Formula, Case, Theory, Remark, Result
monoclinic O2Zr, Co replacing Zr, HSE06, -, "shortest Co–O bond length, q = -2 2.06 Å; displacement of Co from the lattice site in charge state -2 0.10 Å"
gas-phase oxidative addition Rh(MeCp) + H2O → RhH(MeCp)(OH), -, ωB97X-D3(BJ), -, Hirshfeld charge q_Rh in reactant 1 0.23 e; O–H interatomic distance for the bond undergoing reaction in the second reactant 0.96 Å; Mayer bond index for the O-H bond that reacts in the second reactant 1.00; Hirshfeld charge of the oxygen atom in the second reactant -0.33 e
Mg-substituted polar orthorhombic ZrO2 with Mg on 9.38% of cation sites and 4.69% of the O sites vacant to compensate it, "0 GPa, Zr29Mg3O61 quasirandom supercell, single configuration, single domain, 1-axis on the long axis, 3-axis on the polarization vector as defined from cubic fluorite", r²SCAN+rVV10, not checked against measurements; a more distorted form of the stress-free polar phase is lower, C44 62 GPa; C55 67 GPa; C66 81 GPa
"NH2/NH-terminated amorphous Si3N4 (4.3 NH2/nm², 4.3 NH/nm²)", "reaction Mo(CO)6 → MoC6O6(NH2)* (in which the surface's Si-N bond parts, with what it took from the surface in brackets) at a full inhibitor layer of butanoic acid (bound by nPrCOOH + NH2* → C4H7O2* + NH3; 4.3 per nm²), surface cell area 1.16 nm², p = 10 Pa", transition-state theory on optB88-vdW//r²SCAN+rVV10, "not checked against measurements; an unconfirmed saddle; its edge-sharing tetrahedra may be unusually reactive; one patch of a glass that a learned potential made; the product can fall back, so it assumes a further step that takes 1 s; the slab has a lower form; with estimated vibrations", "log10 of the net turnover frequency in s⁻¹ at 150 °C, neglecting competing reactions -22.2; log10 of the net turnover frequency in s⁻¹ at 250 °C, neglecting competing reactions -19.2; log10 of the net turnover frequency in s⁻¹ at 350 °C, neglecting competing reactions -18.2"